crystal & space group & system & theory & remark & result \\
\hline
In2Al4P3As3 & P3m1, trigonal & germanium atom occupying an indium lattice site (next to 3 As and 1 P), on 1 of 8 sublattice sites & AM05 & doubtful: it includes the strain energy of another functional's geometry & substitution energy 0.84 eV \\
Ba3In2As2P2 & Cm, monoclinic & - & SevenNet-0 (machine-learned potential) & - & isotropic aggregate V_S 1.451 km s⁻¹; elastic-constant Debye temperature T_D 153.5 K \\
Co2AlSi2 (cobalt aluminum silicide) & P-3m1, trigonal & magnesium atom occupying a silicon lattice site, x_Mg = 25% & DFT (PBEsol) & - & electronic density of states near the Fermi level (within about 0.4 eV) 0.638 states/eV per atom \\
Mg3HfTi2N6 (magnesium hafnium titanium nitride) & C2/m, monoclinic & (010)-oriented surface, 13.8 Å thick film & DFT-LDA & - & ionisation energy 4.75 eV \\
Mg-Y-Ni-Ga compound MgYNi2Ga2 & P-3m1, trigonal & (10-10)-oriented surface, 7.2 Å thick film & DFT (PBEsol) & - & surface energy σ 1.59 J m⁻² \\
Zn2SnSe4 (zinc tin selenide) & P-42m, tetragonal & - & PET-MAD-S 1.6 (machine-learned potential) & - & V/N 25.6 Å^3/atom \\
In8PAs3Sb4 & Pmm2 & - & optPBE-vdW & - & compression modulus 41 GPa \\
Mn-Al compound MnAl12 & Im-3, cubic & - & mBEEF & - & electronic density of states near the Fermi level (within about 0.4 eV) 0.266 states/eV per atom \\
Pt2S2SeTe & P3m1, trigonal & chlorine atom occupying a tellurium lattice site (site 2 of 2), on 1 of 6 sublattice sites & r2SCAN+D3(BJ) & - & electronic density of states near the Fermi level (within about 0.4 eV) 0.247 states/eV per atom \\
CuCrS2 (copper chromium sulfide) & R3m, rhombohedral & (11-20)-oriented surface, 6.9 Å thick film & WC & - & workfunction 4.84 eV \\
La-Ni-Zn compound LaNi4Zn2 & I4/mmm, tetragonal & (101)-oriented surface, 11.7 Å thick film & HSE03 & - & electronic density of states near the Fermi level (within about 0.2 eV) 0.383 states/eV per atom \\
W4B3 (tungsten boride) & C2/m, monoclinic & - & r2SCAN meta-GGA & - & shortest nearest-neighbor distance 1.834 Å \\